According to r2SCAN+rVV10, UPbS3 (Pnma, #62) has a states at Fermi level with spin-orbit coupling of 0.44 per eV per atom.
According to r2SCAN, V5WRh2 (Amm2) has a states at Fermi level with spin-orbit coupling of 0.93 per eV per atom and a cohesive energy with spin-orbit coupling of 5.41 eV/atom.
According to r2SCAN, PtMoTi2 (Fm-3m, #225) has a states at Fermi level with spin-orbit coupling of 0.19 per eV per atom.
At the r2SCAN level, Al3Zr2Hf2 (P6/mmm, #191) shows a states at Fermi level with spin-orbit coupling of 0.44 per eV per atom and a cohesive energy with spin-orbit coupling of 5.32 eV/atom.
At the r2SCAN level, Ga3Ni4Ta (R-3m, #166) shows a states at Fermi level with spin-orbit coupling of 0.54 per eV per atom.
According to r2SCAN+U, BaMn2CmO5 (P4/mmm) has a states at Fermi level with spin-orbit coupling of 0.09 per eV per atom.
According to r2SCAN, ditantalum boride (Ta2B) (I4/mcm, #140) has a states at Fermi level with spin-orbit coupling of 0.44 per eV per atom and a cohesive energy with spin-orbit coupling of 7.67 eV/atom.
According to r2SCAN, Zn12Au7Sr2 (P-6, #174) has a states at Fermi level with spin-orbit coupling of 0.31 per eV per atom.
According to r2SCAN, RhNi3Hf4 (Pmm2, #25) has a states at Fermi level with spin-orbit coupling of 0.65 per eV per atom and a cohesive energy with spin-orbit coupling of 5.98 eV/atom.
At the r2SCAN level, Ru5FeTa2B2 (P4/mbm, #127) shows a states at Fermi level with spin-orbit coupling of 0.33 per eV per atom and a cohesive energy with spin-orbit coupling of 6.74 eV/atom.
At the r2SCAN level, Cu3PtPd4 (Pmma, #51) shows a states at Fermi level with spin-orbit coupling of 0.65 per eV per atom.
At the r2SCAN level, BiCoLa4 (C2/c, #15) shows a states at Fermi level with spin-orbit coupling of 0.72 per eV per atom.